Calculated properties

With r²SCAN, we obtain for K3Ag3Sb2 (R-3m) a G_H of 10.76 GPa, a VRH Young's modulus of 27.71 GPa, a C11 of 38.59 GPa, a C12 of 12.67 GPa, a C13 of 13.38 GPa and a C33 of 39.78 GPa. With r²SCAN, we obtain for neutral Te on the In site in Ni2InTe (Pbcm, no. 57) (32-atom supercell, referenced to the pure elements) a defect formation enthalpy ΔH_f of -0.18 eV.